GaRhTi₆ in Pm-3
functional: PBE
density: 5.94 g/cm³
cohesive energy: 5.36 eV/atom
states at Fermi level: 1.67 per eV per atom

InPd₂Np₂ in P4/mbm
functional: PBE
largest atomic moment: 3.52 μB
magnetisation: 0.00 T
size of the spin polarisation at Fermi level: 0.0 %
lead of parallel spins over the best other order: -51 meV per magnetic atom

γ-iron(III) oxide-hydroxide in Cmc2₁
functional: r2SCAN+U+rVV10
density: 4.01 g/cm³
energy above competing phases: 32 meV/atom
measured: density 3.961 g/cm³ (lepidocrocite, X-ray)

MnBaF₃ in Pm-3m
functional: r2SCAN+U
formation energy: -2.81 eV/atom

AuTcKH₉ in Imm2
functional: r2SCAN
formation energy: -0.07 eV/atom

MnCl2 in Pnma
functional: r2SCAN+U+rVV10
formation energy: -1.63 eV/atom
measured: MnCl2 (CdCl2 type, R-3m): formation enthalpy -115.2 kcal/mol, or -1.665 eV/atom (298 K)

iron(III) phosphate in P6₄22
functional: r2SCAN
formation energy: -2.08 eV/atom
measured: FePO4 (heterosite, Pnma): formation enthalpy -299.6 kcal/mol

Ga₄P₅H₃ in P1
functional: r2SCAN
formation energy: -0.31 eV/atom

Tl₅Cs₂Br₇ in R-3m
functional: r2SCAN+rVV10
calculated band gap: 3.25 eV

Cu₈Tl₂S₇ in I-4m2
functional: r2SCAN+rVV10
net magnetic moment: 0.00 μB/atom

Ag₂LiSbS₃ in Cc, gap: HSE06, wavelength: 589, thickness: 500
functional: r2SCAN+rVV10 with independent particles and HSE06's gap, at 589 nm
refractive index at 589 nm, if that lies below the direct gap: 2.93
birefringence at 589 nm, if that lies below the direct gap: 0.227

Ir₂Ni₂MoW in P2₁/m
functional: LDA
formation energy: -0.21 eV/atom